H-terminated Si(100)-(2×1) (initially one H per dimer atom) with 5.1 H atoms per nm² replaced by F, recoil ejection of SiF from the surface, 8.61 eV of recoil energy imparted along the outward normal to the entire SiF moiety, attached via 3 Si–Si bonds with its Si lying 1.52 Å beneath the topmost atom, 1.18 nm² simulation cell, 0 K, single run by r²SCAN molecular dynamics => magnetisation integrated within the SiF group's atomic spheres at t = 8.8 fs 0.00 Bohr magnetons, magnetisation integrated within the SiF group's atomic spheres at t = 19.3 fs 0.00 Bohr magnetons, magnetisation integrated within the SiF group's atomic spheres at t = 29.8 fs 0.17 Bohr magnetons, magnetisation integrated within the SiF group's atomic spheres at t = 44.8 fs 0.00 Bohr magnetons, magnetisation integrated within the SiF group's atomic spheres at t = 61.3 fs 0.00 Bohr magnetons, magnetisation integrated within the SiF group's atomic spheres at t = 79.3 fs 0.00 Bohr magnetons